Simulation summary

With PBE, we obtain for the neutral V_Ge defect (site 9 of 9) in Ge3Si in P3m1 (36-atom cell) a computed gap between filled and empty levels of 0.000 eV.
With GFN1-xTB (tight binding), we obtain for the Bi_Mo defect (next to 6 S) in MoSSe in P-6m2 (1 in 8) (remark: doubtful: it relaxed to a cell whose proportions differ from the given one's by over 8%) a computed gap between filled and empty levels of 0.000 eV.
Calculations on the Ga_Si defect (site 2 of 4) in Ge3Si7 in Imm2 (14.3% Ga) with GFN1-xTB (tight binding) yield a computed gap between filled and empty levels of 0.000 eV.
Calculations on the neutral Li_i defect in KNaBr2F8 in I422 (24-atom cell) with HSE06@PBE yield a computed gap between filled and empty levels of 2.448 eV, a net spin moment of the cell of 1 μB and a largest spin moment on one atom of 0.392 μB.
With HSE06@PBE, we obtain for the N_O defect (next to 1 Al and 2 Ga) in GaAlO3 in P21 (16.7% N) a computed gap between filled and empty levels of 2.672 eV, a net spin moment of the cell of 1 μB and a largest spin moment on one atom of 0.288 μB.
With TPSS, we obtain for the In_Si defect in ZrBeSi in P63/mmc (1 in 8) a computed gap between filled and empty levels of 0.000 eV.
With r²SCAN, we obtain for K substituting for Ag in Cs2AgBiBr6 in Fm-3m (1 in 4) a computed gap between filled and empty levels of 1.617 eV.
With PBE, we obtain for Mg2Cd2S3Se in Cmmm (under -1% of biaxial strain in the (010) plane ({001} on the underlying tetragonal axes)) a computed gap between filled and empty levels of 0.021 eV.
With LDA, we obtain for a neutral S vacancy (next to 2 Sn) in SnSiS4 in P-4m2 (24-atom cell) a computed gap between filled and empty levels of 0.000 eV.
Calculations on the Zn_In defect in Ga2InSb3 in P3m1 (1 in 4) with PBEsol yield a computed gap between filled and empty levels of 0.000 eV.
With PBE, we obtain for the neutral Ge_Se defect in SnGe2SeTe2 in P3m1 (24-atom cell) a computed gap between filled and empty levels of 0.000 eV and a computed widest gap near the Fermi level of 0.200 eV.
Calculations on the N_O defect (6-fold site) in Sr2ZrSnO6 in I4/m (8.33% N) with HSEsol (remark: doubtful: the cell's symmetry or starting geometry may have kept it from a lower structure) yield a computed gap between filled and empty levels of 0.000 eV.